Crystal; Space group; System; Functional; Remark; Result
bare GaN(10-10); -; "Al atom (in CH3Al; bonded to C, and to 2 N and Ga of the surface) of reacted AlMe3 (split into CH3Al (on Ga and N) and 2 × CH3 (on Ga)), coverage 1.01 per nm²"; r²SCAN ΔSCF on r²SCAN+rVV10 geometries; "not checked against measurements; other products may be lower"; "core-level Al 2p3/2 binding-energy shift (relative to Al bonded to 3 C in gaseous AlMe3) -0.12 eV; initial-state part of the Al 2p3/2 shift (relative to Al bonded to 3 C in gaseous AlMe3) 1.74 eV; final-state (screening) part of the Al 2p3/2 shift (relative to Al bonded to 3 C in gaseous AlMe3) -1.86 eV"
monoclinic hafnium oxide; P2_1/c; Li–Sn defect pair (Li_i–Sn_Hf), charge 0, spin 1/2, about C1 symmetry, nucleus: O with 2 Hf at 2.03 to 2.13 Å, 1 Sn at 2.14 Å and 1 Li at 2.22 Å, 2.14 Å from the atom with the most spin; r²SCAN on HSE06 geometries; "this charge is never the stable one; in a test radical the isotropic part was over 25% off the all-electron value"; "isotropic ¹⁷O hyperfine coupling a -68.9 MHz; axial ¹⁷O hyperfine coupling b (A∥ = a + 2b) -10.2 MHz"
PtAl2; Fm-3m; O trapped at a vacancy of Al, O next to 3 Al, one Pt atom moved from its own site to a site of Al; PBEsol on rescaled r²SCAN geometries; "not checked against measurements; the lowest interstitial has a host atom off its site, which may take a high barrier to reach; in the undisturbed crystal it would dissolve less, bind to vacancies more strongly and perhaps move faster"; "binding energy of interstitial O to the vacancy (positive if they attract, without zero-point energy) 0.38 eV; binding energy of interstitial O to the vacancy (positive if they attract, with zero-point energy from r2SCAN) 0.38 eV"
α-gallium oxide; R-3c; Al interstitial, q = +3, defect density 1×10²⁰ cm⁻³, without phonon-carrier scattering, orientational average; PBEsol (partly with r²SCAN force constants) + T-matrix and Boltzmann transport; "the same calculation in r2SCAN missed its lab check on dopants that give free carriers; the defect's scattering is probably a little low"; lattice thermal conductivity at 300 K (with only the defect's force-constant change, as if it had no mass) 11.4 W/(m K)
aqueous conversion of [Bi(NO3)(OH)(H2O)5]⁺ (pentagonal bipyramidal, singlet, ligand bound by 1 O) to [Bi(NO3)(OH)(H2O)4]⁺ (pentagonal pyramidal, singlet, ligand bound by 1 O); -; "balanced by liquid water; ligand, in any protonation state: nitrate"; ωB97M-V/SMD//B3LYP-D4 with 12 explicit outer waters and a learned potential's vibrations; "not checked against measurements; unsure by about 10 kJ/mol; a species may have a lower form"; standard Gibbs energy change at 25 °C 3.0 kJ/mol
near-interface O_i at the Al0.25Ga0.75N(0001)/Al2O3 interface; -; 5.9 Å into the Al0.25Ga0.75N from interface 1, the Ga face, (0001), of Al0.25Ga0.75N against Al2O3, bonded to 1 Al + 3 Ga at charge +2, bonded to 1 Al + 2 Ga at charge -2; HSE06; "one site in one model; includes a wider rearrangement of the stack; the defect moves or rebonds away from this site; this method missed its lab check; includes rebonding"; mass-weighted displacement ΔQ between the charge states (+2/0) 12.0 amu^½ Å
bare Ir(111) surface; -; ordered monolayer of C6H6O (R-OH → RO* + ½ H2, R = phenyl), 2-molecule cell, 3.93 molecules/nm²; BEEF-vdW on rev-vdW-DF2 geometries; not checked against measurements; work function of the uncoated surface 5.73 eV
bare Al(111) surface; -; ordered monolayer of the alkyne C20H38 (R-C≡CH → RCC* + ½ H2, R = octadecyl); rev-vdW-DF2; this kind of calculation missed its lab check; packing density with the lowest energy per molecule (out of 3.63, 4.15 and 4.84) 4.15 molecules/nm²
amorphous In-Ga mixed oxide with a molar In-to-Ga ratio of 1:2; -; "Ga atom (bonded to 4 O; 2.79 Å from the defect) at an O vacancy holding two H (charge +2; as one H on metal and a hydroxyl; the missing O was bonded to 3 Ga; nearest metals Ga at 2.0 Å, Ga at 2.1 Å, Ga at 2.3 Å, Ga at 2.8 Å and Ga at 3.1 Å)"; r²SCAN; "such values missed their lab check; a learned potential made the glass; the sign means little, as η is near 1"; "quadrupole coupling C_Q of ⁷¹Ga 21.0 MHz; field-gradient asymmetry η 0.94"
WF6 adsorbed on Ge(100)-(2×1) with one SH and one H per dimer, all SH on the same side of the row; -; not dissociated, surface concentration 0.78E14 cm-2; HSE06-D3//r²SCAN+rVV10; "not checked against measurements; the gap nearly closes, so it's sensitive to the cell and method"; adsorption energy (negative if bound) -0.40 eV
(101) face of alpha-cristobalite SiO2 carrying 4.9 hydroxyls per square nanometre as single silanols; -; "Cl atom (in Cl3V; bonded to V) of the adsorbed product of the step O-H* + VCl4 → O-VCl3* + HCl, adsorbed at an areal density of 0.61/nm²"; PBEsol ΔSCF on r²SCAN+rVV10 geometries; "not checked against measurements; the product may have lower forms"; core-level Cl 2p3/2 binding-energy shift (relative to Cl bonded to H in gaseous HCl) -3.19 eV
ordered Hf0.5Zr0.5O2; Pc; Ta–La defect pair (Ta_Hf–La_Hf), polar orthorhombic phase, Hf and Zr in alternate (001) planes, charge -1, spin 1/2, about C1 symmetry, nucleus: Ta with 7 O at 1.97 to 2.32 Å, part of the defect and with the most spin; HSE06; "transition-metal guests' couplings missed their lab check; much of the isotropic part may be the PAW potential's error; the PAW potential made test molecules' isotropic parts too large; the orbital term is left out, and may be large; the isotropic part lacks core polarization; in a test radical the isotropic part was over 25% off the all-electron value"; isotropic ¹⁸¹Ta hyperfine coupling a -436 MHz
the transition state of the gas-phase reaction CoCp2 + Si(NH2)4 → Co(NH2)Cp + Si(NH2)3(cyclo[CHCHCHCHCH]); -; "doublet path; second reactant: a molecular model of an amino group; surface modeled: silicon nitride"; ωB97X-D3(BJ); another of the model's groups binds in the highest saddle, which may lie too low; "Si-C distance (forming bond) 2.48 Å; Si-C Mayer bond order (forming bond) 0.40"
one adsorbed Ga atom on an Hf(0001) substrate; -; -; r²SCAN+rVV10; "this method missed its lab check on barriers; the slab's magnetism may be an artefact"; hopping diffusion barrier in the easiest direction 0.279 eV
hydroxylated α-Al2O3(1-102), with 4.1 terminal OH and 4.1 bridging OH per nm²; -; C atom (bonded to 2 H, O and C) of intact adsorbed EtOH, coverage 0.82 per nm²; r²SCAN ΔSCF on r²SCAN+rVV10 geometries; -; core-level C 1s binding energy (from the vacuum level of the adsorbate-free surface, calibrated to one measured line) 291.80 eV
amorphous Ga-Zn mixed oxide with a molar Ga-to-Zn ratio of 5:1; -; "O atom (of a hydroxyl; neighbours Ga at 1.89 Å (which has 4 O), Ga at 1.90 Å (4 O); H at 0.991 Å; 0.99 Å from the defect) at interstitial H (charge +1; as a hydroxyl; nearest metals Ga at 2.4 Å, Ga at 2.5 Å, Ga at 2.7 Å, Ga at 3.1 Å and Ga at 3.4 Å)"; r²SCAN; "not checked against measurements; a learned potential made the glass; includes a lasting rearrangement of the glass; without the cell's charged background, about 0.2 eV higher per unit of positive charge; with the core hole its sign may differ"; "initial-state O 1s binding-energy shift (relative to its element's mean in the defect-free film) 1.26 eV; initial-state O 1s binding-energy shift (relative to the same atom without the defect) 1.06 eV"